Task: estimate the PET-MAD-S 1.6 (machine-learned potential) result for Cu4Ag2PdIn3Sn2 (Pm) (+2% uniaxial strain along [001]).
Answer: strain-induced change in total energy 1.445 meV per atom and σ (uniaxial, tension positive) 1.246 GPa

Q: What does B3LYP give for BaO8PbSc4 (F-43m, #216)?
A: The calculated E_gap is 3.98 eV.

Task: estimate the PET-OMat-S (machine-learned potential) result for Ga4Ta3 (Immm, #71).
Answer: lowest optical-branch frequency at the BZ center (negative for an imaginary mode) 24.46 cm⁻¹

Task: estimate the PBEsol+DMFT result for Cd2In3VZn (C2/m, #12).
Answer: maximum long-time d-shell magnetic moment in the paramagnetic phase 1.052 μB, largest instantaneous d-electron local moment 2.405 μB and m*/m_band 1.598